Computed values

Formula	Space group	Case	Method	Formation energy [eV]
IrBa2NaO6	Fm-3m	neutral Vac_O, O-rich	DFT (r2SCAN)	0.8
Ti4CN3	Pm-3m	neutral Vac_N, N-rich	DFT (r2SCAN)	3.1
Ti11Mo5N15	P4mm	neutral N vacancy, N-rich	DFT (r2SCAN)	0.9
AcSr4AsSe4	P2_1/m	neutral Vac_Se, Se-rich	r2SCAN+rVV10	5.2
AgSmTe2	P2_1/c	neutral Vac_Te, Te-rich	r2SCAN+rVV10	1.9
Mn2Fe(CN)6	P-31m	neutral Mn vacancy, Mn-rich	DFT (r2SCAN)	4.5
Au4PtBa	P-6m2	neutral Vac_Pt, Pt-rich	DFT (r2SCAN)	0.5
Nb15MnLaBa7O48	P1	neutral Vac_O, O-rich	DFT (r2SCAN)	2.9